First-principles data

Formula; System; Method; Remark; Result
a-In-Zn-O (cation ratio In:Zn = 1:3); "O atom (bonded to 1 In and 3 Zn; 3.30 Å from the defect) at interstitial H (charge -1; as a hydroxyl; nearest metals Zn at 2.3 Å, Zn at 2.4 Å, Zn at 2.5 Å, Zn at 2.7 Å and Zn at 2.9 Å)"; LAK on r2SCAN geometries; "such values missed their lab check; a learned potential made the glass; it may ionize in a larger cell; metals trap two of the electrons, and in HSE06 such forms are almost never as stable as charge +1; includes a lasting rearrangement of the glass"; quadrupole coupling C_Q of ¹⁷O 2.70 MHz
amorphous InGaZnO4; "O atom (of a hydroxyl; neighbours Ga at 1.95 Å (which has 4 O), In at 2.31 Å (5 O), In at 2.37 Å (5 O); H at 0.983 Å; 0.98 Å from the defect) at interstitial H (charge +1; as a hydroxyl; nearest metals Ga at 2.4 Å, Ga at 2.6 Å, In at 2.7 Å, In at 2.8 Å and In at 2.8 Å)"; LAK on r2SCAN geometries; "such values missed their lab check; a learned potential made the glass"; "quadrupole coupling C_Q of ¹⁷O -4.94 MHz; field-gradient asymmetry η 0.67"
amorphous In-Ga-Zn oxide (In:Ga:Zn = 2:1:1); "O atom (bonded to 3 In and 1 Zn; 3.18 Å from the defect) at an O vacancy (charge +2; the missing O was bonded to 3 In and 1 Zn; nearest metals In at 2.2 Å, In at 2.6 Å, Zn at 2.7 Å, In at 2.7 Å and In at 3.3 Å)"; r2SCAN; "such values missed their lab check; a learned potential made the glass; includes a lasting rearrangement of the glass"; "quadrupole coupling C_Q of ¹⁷O 2.80 MHz; field-gradient asymmetry η 0.51"
amorphous indium gallium zinc oxide with an atomic ratio of In:Ga:Zn = 4:2:3; "O atom (bonded to 1 In, 1 Ga and 2 Zn; 2.61 Å from the defect) at an O vacancy holding one H (charge +1; as H on metal; the missing O was bonded to 2 In and 2 Ga; nearest metals Ga at 1.8 Å, Ga at 2.1 Å, In at 2.5 Å, In at 2.5 Å and Zn at 3.2 Å)"; LAK on r2SCAN geometries; "such values missed their lab check; a learned potential made the glass"; quadrupole coupling C_Q of ¹⁷O 3.89 MHz